r2SCAN predicts that Ti5CuAl4 (P4/mmm) has a density of states N(E) averaged over approximately EF ± 0.2 eV of 0.788 states/eV per atom.

vdW-DF2 gives LaCuAg3Si2 (#38) (+3% biaxial strain in the (001) plane, other dimensions held) a density of states N(E) averaged over approximately EF ± 0.2 eV of 0.368 states/eV per atom.

LDA gives Mo3C2 (#63) (on the lattice of Fe3C2) a density of states N(E) averaged over approximately EF ± 0.2 eV of 0.328 states/eV per atom.

PBEsol predicts that Ir3Ag4Cu (#10) has a density of states N(E) averaged over approximately EF ± 0.2 eV of 1.038 states/eV per atom.

r2SCAN gives Nb4W2CoNi (R-3m) (+1% biaxial strain in the (0001) plane) a density of states N(E) averaged over approximately EF ± 0.2 eV of 0.828 states/eV per atom, a degree of spin polarisation around EF of 2.43 %, a largest single-site spin moment (m_max) of 1.654 μB, a strain energy of 2.169 meV/atom and an average of the two in-plane principal stresses (tension taken as positive) of 2.667 GPa.

optB86b-vdW predicts that Mg3Pd4Ga2 (#164) has a density of states N(E) averaged over approximately EF ± 0.2 eV of 0.366 states/eV per atom.

LDA gives Sr2FeCuP2 (#187) (remark: not the ground state) a density of states N(E) averaged over approximately EF ± 0.2 eV of 0.832 states/eV per atom, a degree of spin polarisation around EF of -79.03 % and a largest single-site spin moment (m_max) of 2.202 μB.

HSE06 gives SmNiRuGe2 (I-4m2) (remark: doubtful: the cell isn't fully relaxed) a density of states N(E) averaged over approximately EF ± 0.2 eV of 0.455 states/eV per atom, a degree of spin polarisation around EF of 28.98 % and a largest single-site spin moment (m_max) of 5.265 μB.

r2SCAN gives CaLaFe4Ge4 (P4/mmm) (on the lattice of CaLaRu4Ge4) a density of states N(E) averaged over approximately EF ± 0.2 eV of 0.677 states/eV per atom.

r2SCAN predicts that YSc2S3 (#164) has a density of states N(E) averaged over approximately EF ± 0.2 eV of 0.486 states/eV per atom.

PBEsol predicts that Sc2FeCo (P4/mmm) has a density of states N(E) averaged over approximately EF ± 0.2 eV of 0.989 states/eV per atom, a mean magnitude of the group velocity on the Fermi surface of 2.704 10⁵ m/s, a degree of spin polarisation around EF of -55.70 %, a largest single-site spin moment (m_max) of 0.641 μB, an E_MAE (easy axis > 0) of 0.046 meV/atom and a K_MCA (> 0 for an easy axis) of 0.512 MJ/m³.

PBEsol predicts that VRuMn2 (P4/mmm) (remark: not the ground state) has a density of states N(E) averaged over approximately EF ± 0.2 eV of 1.339 states/eV per atom, a mean magnitude of the group velocity on the Fermi surface of 3.002 10⁵ m/s, a degree of spin polarisation around EF of -5.51 %, an elastic modulus C11 of 218.9 GPa, an elastic modulus C12 of 295.8 GPa and an elastic modulus C13 of 191.8 GPa.

HSE06 gives CuIn4 (Im-3m) a density of states N(E) averaged over approximately EF ± 0.2 eV of 0.386 states/eV per atom.

r2SCAN predicts that IrCuAl2 (#67) (at 6 GPa) has a density of states N(E) averaged over approximately EF ± 0.2 eV of 0.072 states/eV per atom.

PBEsol predicts that CoCuAl2 (#139) (-1% uniaxial strain along [110]) has a density of states N(E) averaged over approximately EF ± 0.2 eV of 0.477 states/eV per atom, a strain energy of 0.541 meV/atom and a uniaxial tensile stress (negative in compression) of -1.304 GPa.

vdW-DF2 gives RuPtNi2Ge2 (P4mm) a density of states N(E) averaged over approximately EF ± 0.2 eV of 0.877 states/eV per atom and a largest single-site spin moment (m_max) of 0.001 μB.